Calculated properties

GaAl3P3Sb (#38) by MACE-MPA-0 (machine-learned potential) => heat of formation -0.41 eV per atom
MgLa2GeO6 (#148), at 10 GPa by DFT (PBEsol) => mean atomic volume 11.0 A^3/atom
Mg-Ag-In compound Mg3Ag2In (#123) by SG4 => density of states within about 0.2 eV of the Fermi energy 0.279 states/eV per atom
ordered In0.5Ga0.5As (#156) by DFT-LDA => mean atomic volume 25.2 A^3/atom
cobalt copper tungsten phosphide CoCuW2P4 (#164) by SevenNet-0 (machine-learned potential) => lowest zone-center optical phonon frequency (negative if imaginary) 48.79 1/cm
lead tin sulfide Pb2SnS3 (#71), ε_biax = +0.5% in the (010) plane by PET-MAD-S 1.6 (machine-learned potential) => mean atomic volume 26.3 A^3/atom
barium radium fluoride BaRa3F8 (#221) by DFT (PBEsol) => direction-averaged optical dielectric constant 2.440, orientationally averaged refractive index in the long-wavelength limit 1.562, birefringence (n_e − n_o) 0.000
TlSnCl3 (R-3) by DFT-LDA => calculated lowest direct band-gap energy E_dir 3.138 eV
cadmium mercury zinc selenide CdHg2Zn2Se5 (#160), ε_biax = +2.4% in the (0001) plane by r2SCAN meta-GGA => mean atomic volume 27.4 A^3/atom
W-Ru-Co compound W6RuCo (#200) by PET-OMat-S (machine-learned potential) => heat of formation 0.14 eV per atom
NaBeAs (P4/nmm) by mBEEF => calculated lowest direct band-gap energy E_dir 1.878 eV
Ta2W2O11 (R-3m) by MACE-MPA-0+D3(BJ) (machine-learned potential) => mean atomic volume 16.4 A^3/atom
Mg-Zn-Sn compound MgZnSn (#216) by DFT (PBEsol) => density of states within about 0.2 eV of the Fermi energy 0.235 states/eV per atom, Fermi-surface average of v_F 9.035 10⁵ m/s, G_Hill 25.12 GPa, VRH Young's modulus 65.42 GPa, C11 83.81 GPa, C12 40.73 GPa
iridium indium oxide IrInO4 (#109), constrained to the IrAlO4 lattice by rev-vdW-DF2 => density of states within about 0.4 eV of the Fermi energy 0.465 states/eV per atom
Cu2HgSiSe2Te2 (#5) by r2SCAN meta-GGA => lattice parameter a 12.73 Å, lattice parameter b 5.963 Å, unit-cell edge length c 5.942 Å, volumetric mass density 6.338 g/cm^3, ⟨d_NN⟩ 2.453 Å, cell angle beta (conventional cell) 116.7 °
copper silver aluminum sulfide Cu2AgAl3S6 (#5) by r2SCAN+D3(BJ)-ATM => electron effective mass 0.25 m0
calcium magnesium rhodium nitride Ca3MgRh4N4 (#139) by HSEsol => mean atomic volume 14.9 A^3/atom
scandium tungsten oxide Sc6WO12 (#148), constrained to the Ti6WO12 lattice by DFT (PBEsol) => lowest zone-center optical phonon frequency (negative if imaginary) 144.6 1/cm
Ba3Sr2CaSi2Cl4 (C2) by PET-OMat-S (machine-learned potential) => mean atomic volume 34.1 A^3/atom
Sr2Mg2PdPtSi4 (#21), ε_biax = +1.5% in the (100) plane by r2SCAN meta-GGA => mean atomic volume 20.0 A^3/atom
cobalt boride CoB (#62), [001]–[010] shear strain: +3% by r2SCAN meta-GGA => ⟨d_NN⟩ 1.940 Å, minimum first-shell distance around B 1.817 Å, longest B–neighbour distance in the first coordination sphere 2.130 Å
WTiPd4 (P4/mmm) by HISS => calculated energy gap 0.00 eV
Cd6Te5S (#23) by DFT-LDA (remark: doubtful: it includes the strain energy of another functional's geometry) => ΔE_mix vs. P3121 CdTe and P3121 CdS 13.23 meV/atom
Sn2Ge2SeTe3 (#160) by r2SCAN+rVV10+SOC (remark: doubtful: it includes the strain energy of another functional's geometry) => heat of formation -0.18 eV per atom